Simulation summary

Within DFT (r2SCAN), triclinic Ga5 Ge3 (space group P-1) is found to have a computed E_gap of 0.00 eV.
orthorhombic Cr1 H7 K2 Mn1 (space group Pbcn) was studied in a learned potential, on a structure that the potential relaxed and DFT didn't, where its MLIP-relaxed volume (no DFT relaxation) equals 13.96 Å^3/atom, its formation energy from a machine-learning potential on its own relaxed structure without DFT relaxation equals -0.081 eV/atom and its MLIP energy above competing phases (MLIP-relaxed structure, no DFT relaxation) equals 57 meV/atom.
Within r2SCAN+rVV10, triclinic Al2 Fe1 Te6 Zn1 (space group P1) is found to have a mass density of 5.49 g/cc, an energy relative to competing phases of 56 meV/atom, an E_coh per atom of 3.27 eV/atom and an electronic DOS g(EF) of 0.04 per eV per atom.
tetragonal O3 Ta1 Tl1 (space group P4mm) was studied in DFT (r2SCAN), where its magnetic moment per atom equals 0.00 Bohr magnetons per atom.
orthorhombic In1 Te2 (space group Pmma) was studied in PET-MAD, harmonic, on a structure that the potential relaxed and DFT didn't, where its minimum optical mode frequency at Γ from a machine-learning force field (MLFF, imaginary modes negative) equals 12 cm^-1, its highest Γ-point phonon frequency without LO-TO splitting (machine-learning potential) equals 194 cm^-1, its minimum phonon frequency over cell-doubling q-points with a machine-learned interatomic potential (negative values denote imaginary frequencies) equals 7 cm^-1, its largest imaginary phonon frequency from a machine-learning potential (given as negative, 0 if none) equals 0 cm^-1, its highest phonon wavenumber calculated with a machine-learning force field equals 194 cm^-1 and its ⟨ωph⟩ (ML potential) equals 99 cm^-1.
Within DFT (r2SCAN), hexagonal yttrium(III) oxide (space group P-3m1) is found to have a computed min. direct gap of 5.20 eV. Measurements on Y2O3 (cubic, Ia-3) find a band gap of 5.6 eV.
SrNdCo3 (space group Cmc21) was studied in DFT (r2SCAN), where its formation energy equals 0.14 eV/atom.
The (102) surface of Mg2HgCdTe4 (space group I-4) was studied in r2SCAN+rVV10, where its surface energy γ equals 0.39 J/m2.